Calculated properties

rutile HfO2 / r2SCAN / formation energy from the elements: -3.89 eV/atom; vs lab value: HfO2 (monoclinic, P21/c): formation enthalpy = -3.9547 eV/atom (298 K)
Pt3Sb in I4/mmm / PBEsol (remark: doubtful: it includes the strain energy of another functional's geometry) / formation energy from the elements: -0.19 eV/atom